r²SCAN run on Ti2Co7(001) surface (Fmmm), 11.6 Å film (remark: doubtful) finished: calculated energy band gap = 0.0 eV
HSE run on Zr6GeBi2(10-10) surface (P-62m), 6.6 Å film finished: calculated energy band gap = 0.0 eV
MS-PBEl run on TiRu2Ni3Al4, (110)-oriented film, about 8 Å thick, with Pt for the outermost Al finished: calculated energy band gap = 0.0 eV
r²SCAN run on NaLi2LaP2(11-20) surface (P-3m1), 10.7 Å film finished: calculated energy band gap = 1.3 eV
HSE run on ordered Hg0.5Zn0.5S0.75Se0.25(010) surface (Cm), 8.0 Å film finished: calculated energy band gap = 2.4 eV
r2SCAN+D3(BJ)-ATM run on ordered In0.5Al0.5P0.75As0.25 (P3m1) finished: calculated energy band gap = 1.8 eV
GGA-PBEsol run on TaRhAl2 (P4/mmm) finished: calculated energy band gap = 0.0 eV
HSE12s run on Sc4Au2CuGa(11-20) surface (R-3m), 9.4 Å film finished: calculated energy band gap = 0.0 eV
HSE run on Sc4AsS3(100) surface (I4/mmm), 5.2 Å film finished: calculated energy band gap = 0.0 eV
HSE run on Ti6MoCo5 (Cmmm), (010) surface, 12.5 Å film finished: calculated energy band gap = 0.0 eV
evGW0@r2SCAN run on LaYTaNbO8 (C2) finished: calculated energy band gap = 5.9 eV
LDA run on AgInBi(110) surface (F-43m), 7.2 Å film finished: calculated energy band gap = 0.0 eV
HSE run on Ca2Pb (Pnma), (100) surface, 14.7 Å film finished: calculated energy band gap = 0.5 eV [experiment: bulk Ca2Pb (PbCl2 type, Pnma): band gap = 0.46 eV]
HSE run on W4Cr5(100) surface (I4/mmm), 8.9 Å film finished: calculated energy band gap = 0.0 eV
HSE run on Sr6Rh2Ag (P-31m) finished: calculated energy band gap = 0.0 eV
WC run on Sc4AgZn(101) surface (P4/mmm), 9.4 Å film finished: calculated energy band gap = 0.0 eV